amorphous InGaZnO4, Ga atom (neighbours O at 1.81, 1.85 and 1.88 Å; H at 1.60 Å; nearest metal Ga at 2.90 Å; 1.6 Å from the defect) at an O vacancy holding one H (charge +1; as H on metal; the missing O was bonded to 1 In, 2 Ga and 1 Zn; nearest metals Ga at 1.8 Å, Zn at 2.1 Å, In at 2.3 Å, Ga at 2.3 Å and Ga at 3.4 Å); HSE06 on r2SCAN geometries (remark: such values missed their lab check; a learned potential made the glass); ⁷¹Ga C_Q: 8.5 MHz; quadrupole asymmetry parameter η: 0.50